DFT results

Q: What does HSE06 give for technetium incorporated on the zinc sublattice in ZnO (zinc oxide) (charge +2, spin 1/2, about Cs symmetry, nucleus: Zn with 4 O at 1.91 to 2.19 Å, 3.02 Å from the atom with the most spin) (remark: the ground state is unsure; the isotropic part lacks core polarization)?
A: The smallest-magnitude principal value of the ⁶⁷Zn hyperfine tensor is 16.4 MHz, the ⁶⁷Zn HFC tensor eigenvalue of intermediate magnitude is 16.6 MHz and the principal component of A(⁶⁷Zn) with the largest absolute value is 17.9 MHz.

Q: What does HSE06 give for a defect pair of carbon incorporated on the oxygen sublattice and zinc incorporated on the aluminum sublattice in sapphire (Al2O3) (charge +2, spin 1/2, about C1 symmetry, nucleus: Zn with 3 O at 1.85 to 2.13 Å and 1 C at 2.11 Å, part of the defect, 2.11 Å from the atom with the most spin) (remark: the isotropic part lacks core polarization)?
A: The smallest-magnitude principal value of the ⁶⁷Zn hyperfine tensor is 42.2 MHz, the ⁶⁷Zn HFC tensor eigenvalue of intermediate magnitude is 44.1 MHz and the principal component of A(⁶⁷Zn) with the largest absolute value is 57.8 MHz.